Computed values

Calculations on In3P2As (Imm2) with RPBE (remark: doubtful: the gap is so narrow that the bands may be crossed or inverted) yield a theoretical smallest valence-to-conduction band gap at the same k-point of 0.041 eV. With HSE06 hybrid DFT, we obtain for SnSO (#33) a theoretical band-gap energy of 0.99 eV.